First-principles data

Task: estimate the r2SCAN result for Pb2Eu2O7 pyrochlore.
Answer: Eu-site μ_spin magnitude (incl. SOC) 5.98 μ_B and total spin moment M_spin with spin–orbit coupling (SOC) 11.95 μB per formula unit

Q: What does r²SCAN+U give for Cr1 Mn1 O6 Y2 (P21/c)?
A: The elastic constant C11 is 298 GPa, the elastic constant C12 is 133 GPa, the elastic constant C13 is 153 GPa, the elastic constant C22 is 298 GPa, the elastic constant C23 is 137 GPa and the elastic constant C33 is 292 GPa.

Q: What does r2SCAN give for Cs1 O8 Pd1 S2 (C2/m)?
A: The electron DOS mass mde is 4.4 m_e, the effective density of states in the conduction band at room temperature is 2.3e+20 cm⁻³, the splitting between the lowest CB and the next like-spin CB is 0.46 eV, the effective mass (holes) is 9.5 m_e, the valence band DOS mass is 8.6 m_e and the effective density of states in the valence band at room temperature is 6.3e+20 cm⁻³.

Task: estimate the r2SCAN result for Ag1 Bi1 O6 Sr3 (R-3c).
Answer: G 41.1 GPa, elastic modulus (E) 107 GPa, lateral contraction ratio ν 0.30, density ρ 6.57 g cm⁻³, K 90.5 GPa and elastic anisotropy (universal index) 0.35